Calculated properties

According to DFT (r2SCAN), BaSc$_{2}$P$_{4}$O$_{14}$ (No. 2) has a vibrational free energy F$_{vib}$ at T = 50 K of 93 meV atom⁻¹, a vibrational free energy F$_{vib}$ at T = 100 K of 91 meV atom⁻¹, a vibrational free energy F$_{vib}$ at T = 200 K of 83 meV atom⁻¹, a vibrational free energy F$_{vib}$ at T = 298 K of 69 meV atom⁻¹, a vibrational free energy F$_{vib}$ at T = 600 K of -6 meV atom⁻¹ and a vibrational free energy F$_{vib}$ at T = 1000 K of -156 meV atom⁻¹. At the DFT (r2SCAN) level, Tb$_{3}$ONSe$_{2}$ (No. 12) shows a frequency of the strongest IR mode of 361 cm⁻¹, an integrated intensity of the strongest infrared absorption band of 1339 km/mol, a total infrared intensity of 5532 km/mol and a maximum polar LO phonon wavenumber of 672 cm⁻¹.